Computed values

Compound	Space group	System	Theory	Remark	Result	experiment
trigonal Zr₆CO₂	P3̄1m, No. 162	-	DFT (r2SCAN)	-	average DOS within approximately ±0.2 eV of the Fermi level 0.776 states/eV per atom	-
WGa	Cmcm	-	DFT (PBEsol)	-	average DOS within approximately ±0.2 eV of the Fermi level 0.659 states/eV per atom; mean Fermi velocity ⟨vF⟩ 4.349 10⁵ m/s	-
Sr2SnSiGe	Pm	-	hybrid DFT (HSE06)	-	average DOS within approximately ±0.2 eV of the Fermi level 0.257 states/eV per atom; Voigt–Reuss–Hill shear modulus 24.20 GPa; Young's modulus (Voigt–Reuss–Hill average) 59.90 GPa; Poisson's ratio (Hill) 0.237; polycrystalline longitudinal sound velocity 3.860 km s⁻¹; shear sound speed (polycrystalline) 2.265 km s⁻¹	-
cubic perovskite BaNbO3	Pm-3m	at 15 GPa	WC	-	average DOS within approximately ±0.2 eV of the Fermi level 0.218 states/eV per atom	-
trigonal GaSi₅	P3̄m1, No. 164	-	vdW-DF3-opt2	-	average DOS within approximately ±0.2 eV of the Fermi level 0.472 states/eV per atom	-
orthorhombic Sn₂AlPtBa	Imm2, No. 44	keeping the BaPtInSn₂ lattice	r2SCAN+SOC	-	average DOS within approximately ±0.2 eV of the Fermi level 0.396 states/eV per atom	-
ZnTi₂N MAX phase	-	uniaxially strained by -2.4% along [11̄00]	hybrid DFT (HSE06)	-	average DOS within approximately ±0.2 eV of the Fermi level 0.353 states/eV per atom; strain-induced change in total energy 7.893 meV atom⁻¹; uniaxial stress (tension positive) -8.026 GPa	-
delta-TiN	-	[001]–[110] shear strain: +1.2%	rSCAN	-	average DOS within approximately ±0.2 eV of the Fermi level 0.405 states/eV per atom; mean Fermi velocity ⟨vF⟩ 7.303 10⁵ m/s; direction-averaged ωp 7.872 eV; direction-averaged resistivity scaling figure of merit (ρ0λ) 6.003 10⁻¹⁶ Ω m²; strain-induced change in total energy 0.748 meV atom⁻¹; shear stress component 2.100 GPa	unstrained TiN (Fm-3m): plasma energy = 7 eV
rhombohedral WTi₂C₂	R3m, No. 160	-	DFT (PBEsol)	-	average DOS within approximately ±0.2 eV of the Fermi level 0.272 states/eV per atom; Voigt–Reuss–Hill shear modulus 142.8 GPa; Young's modulus (Voigt–Reuss–Hill average) 360.5 GPa; elastic stiffness constant C11 453.0 GPa; elastic stiffness constant C12 151.2 GPa; elastic stiffness constant C13 148.0 GPa	-
YPd2Al	P63/mmc	-	HSE03	-	average DOS within approximately ±0.2 eV of the Fermi level 0.483 states/eV per atom	-
tetragonal GaNb₂Ta	P4/mmm, No. 123	-	DFT (PBEsol)	-	average DOS within approximately ±0.2 eV of the Fermi level 0.529 states/eV per atom; mean Fermi velocity ⟨vF⟩ 3.683 10⁵ m/s; Voigt–Reuss–Hill shear modulus 84.32 GPa; Young's modulus (Voigt–Reuss–Hill average) 219.8 GPa; elastic stiffness constant C11 282.5 GPa; elastic stiffness constant C12 151.2 GPa	-
cubic PbNd₃N	Pm3̄m, No. 221	-	HISS	doubtful: the cells may be in different spin or electronic states, so their differences needn't come from the stated change	average DOS within approximately ±0.2 eV of the Fermi level 2.264 states/eV per atom; electron spin polarization in an energy window around EF 97.98 %; largest atomic spin magnetic moment 3.513 Bohr magnetons	-
B2 AlCo	Pm3̄m, No. 221	-	DFT (PBEsol)	-	average DOS within approximately ±0.2 eV of the Fermi level 0.476 states/eV per atom; mean Fermi velocity ⟨vF⟩ 2.915 10⁵ m/s	-
orthorhombic AlNb₂HfC₄	Pmmm, No. 47	-	hybrid DFT (HSE06)	-	average DOS within approximately ±0.2 eV of the Fermi level 0.192 states/eV per atom	-
tetragonal Pt₂HfMgSr	I4̄m2, No. 119	-	BEEF-vdW	-	average DOS within approximately ±0.2 eV of the Fermi level 0.610 states/eV per atom	-
monoclinic GeSi₄C₅	Cm, No. 8	-	HISS+SOC	-	average DOS within approximately ±0.2 eV of the Fermi level 0.087 states/eV per atom	-
tetragonal AlPtPd₂	P4/mmm, No. 123	-	DFT (r2SCAN)	-	average DOS within approximately ±0.2 eV of the Fermi level 0.426 states/eV per atom; mean Fermi velocity ⟨vF⟩ 7.408 10⁵ m/s; direction-averaged ωp 6.848 eV; intraband plasma frequency ωp (E ∥ ab) 7.076 eV; intraband plasma frequency ωp (E ∥ c) 6.369 eV; direction-averaged resistivity scaling figure of merit (ρ0λ) 8.382 10⁻¹⁶ Ω m²	-
hexagonal SnPb	P6̄m2, No. 187	-	DFT-LDA	-	average DOS within approximately ±0.2 eV of the Fermi level 0.215 states/eV per atom; mean Fermi velocity ⟨vF⟩ 4.142 10⁵ m/s	-
Mo2TiSi3	Amm2	-1.5% uniaxial strain along [010]	rev-vdW-DF2	-	average DOS within approximately ±0.2 eV of the Fermi level 0.160 states/eV per atom; strain-induced change in total energy 3.088 meV atom⁻¹; uniaxial stress (tension positive) -4.674 GPa	-
orthorhombic AlCuAu	Ama2, No. 40	-	DFT (r2SCAN)	-	average DOS within approximately ±0.2 eV of the Fermi level 0.258 states/eV per atom; direction-averaged ωp 7.419 eV; direction-averaged resistivity scaling figure of merit (ρ0λ) 9.914 10⁻¹⁶ Ω m²	-
cubic SnNi	Pm3̄m, No. 221	-	DFT (r2SCAN)	-	average DOS within approximately ±0.2 eV of the Fermi level 0.518 states/eV per atom; mean Fermi velocity ⟨vF⟩ 6.184 10⁵ m/s	-
tetragonal AlGa₂Ti	I4̄m2, No. 119	keeping the ZrGa₂Al lattice	DFT (PBEsol)	-	average DOS within approximately ±0.2 eV of the Fermi level 0.398 states/eV per atom; mean Fermi velocity ⟨vF⟩ 5.236 10⁵ m/s; direction-averaged ωp 4.300 eV; intraband plasma frequency ωp (E ∥ ab) 4.474 eV; intraband plasma frequency ωp (E ∥ c) 3.929 eV; direction-averaged resistivity scaling figure of merit (ρ0λ) 15.38 10⁻¹⁶ Ω m²	-
IrCu	Pm-3m	-	PBEsol+SOC	-	average DOS within approximately ±0.2 eV of the Fermi level 1.690 states/eV per atom	-
orthorhombic MnSr₂O₃	Immm, No. 71	uniaxially strained by -0.5% along [010]	r2SCAN+rVV10	-	average DOS within approximately ±0.2 eV of the Fermi level 0.108 states/eV per atom; electron spin polarization in an energy window around EF 4.65 %; largest atomic spin magnetic moment 3.199 Bohr magnetons	-